Simulation summary

In-Ga-O in the amorphous phase (In:Ga at. ratio 1:5), O atom (bonded to 4 Ga; 3.89 Å from the defect) at interstitial H (charge -1; as H on metal; nearest metals Ga at 1.6 Å, Ga at 1.7 Å, Ga at 2.7 Å, Ga at 3.1 Å and Ga at 3.1 Å)
functional: LAK on r²SCAN geometries
remark: such values missed their lab check; a learned potential made the glass; usually not the lowest form at this charge; the sign means little, as η is near 1
quadrupole coupling C_Q of ¹⁷O: -3.00 MHz

In-Ga-O in the amorphous phase (In:Ga at. ratio 2:1), O atom (bonded to 4 In; 2.60 Å from the defect) at an O vacancy holding two H (charge +2; as one H on metal and a hydroxyl; the missing O was bonded to 4 In; nearest metals In at 2.1 Å, In at 2.2 Å, In at 2.5 Å, In at 2.6 Å and Ga at 3.6 Å)
functional: r²SCAN
remark: such values missed their lab check; a learned potential made the glass
quadrupole coupling C_Q of ¹⁷O: 3.85 MHz
field-gradient asymmetry η: 0.48